First-principles data

With DFT (LDA), we obtain for intermetallic MnFeSn2 [P4/mmm] (remark: not the ground state; doubtful: it includes the strain energy of another functional's geometry) a ΔE_f of 0.39 eV per atom.
Calculations on the yttrium manganese copper antimonide YMnCuSb2 [I-4m2] with DFT (r2SCAN) (remark: not the ground state; doubtful) yield a ΔE_f of -0.43 eV per atom.
Calculations on LaPtSbO6 [P-31c] with BEEF-vdW yield a ΔE_f of -1.83 eV per atom.
Calculations on TiSnSSe3 [Cm] with MACE-MPA-0 (machine-learned potential) (remark: doubtful: it includes the strain energy of another functional's geometry) yield a ΔE_f of -0.71 eV per atom.